Task: estimate the PBEsol result for ordered Al0.25In0.75P in Pm-3m.
Answer: volume 19 Å3/atom

Task: estimate the AM05 result for SrMgAg2AlIn in C2/m (remark: doubtful: it includes the strain energy of another functional's geometry).
Answer: ΔH_mix relative to SrMgAg2In2 (P-3m1) and SrMgAg2Al2 (P-3m1) -0.248 meV/atom

Q: What does r2SCAN give for ordered Mg0.75Hg0.25Te in Pm?
A: The minimum optical phonon frequency ω_min at the Γ point (imaginary modes negative) is 24.66 cm-1.

Task: estimate the r2SCAN result for SnHg2Cd2S5 in Imm2.
Answer: minimum optical phonon frequency ω_min at the Γ point (imaginary modes negative) -48.53 cm-1